With r2SCAN+rVV10, we obtain for the band of the antisymmetric C-H stretch of CH3 bonded to Si (6 modes per cell) at the reacting site before the step O-SiMe3* + Al2Me6 → O-Al2Me5* + SiMe4 (earlier: SiMe3(NMe2) binds at O-H and loses NMe2 as HNMe2) on α-cristobalite SiO$_{2}$(101) slab bearing 4.9 single silanols (≡Si-OH) per square nanometer of surface (supercell cross-section 1.6 nm²) (remark: not checked against measurements) an IR intensity per cell with the field normal to the surface of 17 km/mol.